| Formula | Symmetry | Case | Functional | Calculated largest energy gap near the Fermi level [eV] | Calculated E_LUMO − E_HOMO [eV] | lab value |
|---|---|---|---|---|---|---|
| ordered Sn0.25Si0.75 | P-4m2 | - | HSE06@PBE | 0.715 | 0.715 | - |
| zinc-blende beryllium selenide | F-43m | - | mBJ | 3.630 | 3.630 | band gap = 4.2 eV |
| β-moly disilicide | - | W_{Mo} defect, 1 in 9 | B3LYP | 0.985 | 0.985 | - |
| NaO | P-62m | neutral O vacancy (site 1 of 2), 36-atom cell | HSE06@PBE | 3.972 | 3.972 | - |
| Mg2SnS3 | P-3m1 | - | PBE0 | 2.177 | 2.177 | - |
| CdHgZn2S4 | P3m1 | - | HSE06 hybrid DFT | 1.825 | 1.825 | - |
| germanium(II) sulfide | - | 2D sheet | DFT-LDA | 1.657 | 1.657 | - |
| CuPt-ordered InGaP2 | R3m | - | HSE06@PBE | 1.628 | 1.628 | band gap = 1.85 eV (CuPt-ordered, 298 K, ordered alloy, smallest gap observed) |
| Ge7Si5 | P1 | - | r2SCAN meta-GGA | 0.666 | 0.666 | - |
| carborundum | I-4m2 | C_{Si}[0] defect, under +1% of biaxial strain in the (001) plane, 32-atom cell | HSE06 hybrid DFT | 2.092 | 2.092 | undoped SiC (6H, P63mc): band gap = 2.9 eV (298 K) |
| double perovskite Ba2ZnMoO6 | - | - | HSEsol | 3.545 | 3.545 | - |
| SrPbTi2O6 | P4mm | - | HSE06 hybrid DFT | 2.883 | 2.883 | Pb0.5Sr0.5TiO3 (alloy): optical gap = 3.55 eV (film) |